Calculated properties

TiNbCN (Cm, #8) (-0.75% (001) biaxial strain) was studied in r²SCAN, where its N(E) within ~0.4 eV of EF equals 0.325 states/eV per atom, its E_strained − E_unstrained equals 2.286 meV atom⁻¹ and its half-trace of the in-plane stress tensor (compression negative) equals -4.487 GPa.

Fe₃Se₄ (C2/m, #12) (nonmagnetic calculation) was studied in GGA-PBEsol, where its N(E) within ~0.4 eV of EF equals 0.931 states/eV per atom and its energy difference E − E(FM start) equals 0.10 meV per Fe atom.

Within WC, CsRe₂O₆ (Fd3̄m, #227) is found to have a N(E) within ~0.4 eV of EF of 0.611 states/eV per atom, a spin polarisation of the electronic states near the Fermi level of 1.92 % and a maximum atom-resolved spin moment of 0.694 μ_B.

Within GGA-PBEsol, CoGe₂ (Cmce, #64) (-0.5% (001) biaxial strain) is found to have a N(E) within ~0.4 eV of EF of 0.405 states/eV per atom, an E_strained − E_unstrained of 0.677 meV atom⁻¹ and a half-trace of the in-plane stress tensor (compression negative) of -1.449 GPa.